First-principles data

When AlGaB2N4 [R3m] is calculated with MACE-MPA-0 (machine-learned potential) (remark: without LO-TO splitting), the highest zone-center phonon frequency is 1097 cm-1.
We ran DFT-PBEsol on AgRuLa2 [P21/m] and found that its volume is 25.2 Å³/atom.